{"compound": "La3CrReO9", "space_group": "P-1", "method": "DFT (r2SCAN)", "highest spin moment of any atom [μ_B]": 2.640}
{"compound": "CrMnSb2O8", "space_group": "Cmmm", "system": "+1.5% shear, axes [010] and [100]", "method": "hybrid DFT (HSE06)", "highest spin moment of any atom [μ_B]": 3.769}
{"compound": "SrMnIn3", "space_group": "Pm-3m", "system": "uniaxial strain ε = +1% along [001]", "method": "r2SCAN+rVV10", "highest spin moment of any atom [μ_B]": 3.221}
{"compound": "UPt", "space_group": "Cmcm", "system": "+1.2% isotropic strain within the (001) plane", "method": "DFT (PBEsol)", "remark": "doubtful: a label or description may not fit the structure that was computed", "highest spin moment of any atom [μ_B]": 0.827}
{"compound": "NdPt2Zn3", "space_group": "P6/mmm", "method": "DFT (r2SCAN)", "highest spin moment of any atom [μ_B]": 2.864}
{"compound": "CoNi3Al2", "space_group": "Pmmm", "system": "spins parallel", "method": "MS0", "highest spin moment of any atom [μ_B]": 1.779}
{"compound": "UMo6S8", "space_group": "R-3", "system": "+1% biaxial strain in the (10-10) plane", "method": "PBEsol+D3(BJ)-ATM", "remark": "doubtful: the result may have an error that comes from the set-up or the analysis", "highest spin moment of any atom [μ_B]": 1.998}
{"compound": "MgV2O5", "space_group": "Cmcm", "method": "PBEsol+SOC", "highest spin moment of any atom [μ_B]": 0.986, "magnitude of the largest atomic orbital magnetic moment [μ_B]": 0.015}
{"compound": "Ag4Fe2Sn2Se7S", "space_group": "Pm", "method": "OFR2", "highest spin moment of any atom [μ_B]": 3.236}
{"compound": "AuCrS2", "space_group": "P2/c", "method": "PBEsol+SOC", "remark": "not the ground state", "highest spin moment of any atom [μ_B]": 2.813, "magnitude of the largest atomic orbital magnetic moment [μ_B]": 0.025}
{"compound": "BaMoAsO6", "space_group": "P312", "method": "hybrid DFT (HSE06)", "highest spin moment of any atom [μ_B]": 0.828}
{"compound": "Mg3CuO4", "space_group": "Cmmm", "method": "hybrid DFT (HSE06)", "highest spin moment of any atom [μ_B]": 0.765}
{"compound": "LuVNO", "space_group": "P4/mmm", "system": "+4.5% isotropic strain within the (001) plane", "method": "PBE0", "highest spin moment of any atom [μ_B]": 2.526}
{"compound": "MnVSe3", "space_group": "P21/m", "system": "+2.25% biaxial strain parallel to (001), zero out-of-plane strain", "method": "HSE12s", "highest spin moment of any atom [μ_B]": 4.278}
{"compound": "FeGe2", "space_group": "P4/mmm", "system": "spins alternating (001) planes", "method": "DFT (PBEsol)", "highest spin moment of any atom [μ_B]": 0.144, "energy relative to the ferromagnetically initialized state [meV per Fe atom]": 0.16, "experiment": "FeGe2 (I4/mcm): ordered moment 1 μB (for Fe, 4.2 K, approximate)"}
{"compound": "trirutile Ta2VO6", "system": "+3% biaxial strain parallel to (001), zero out-of-plane strain", "method": "hybrid DFT (HSE06)", "remark": "not the ground state", "highest spin moment of any atom [μ_B]": 2.201, "median energy of optical transitions [eV]": 6.578}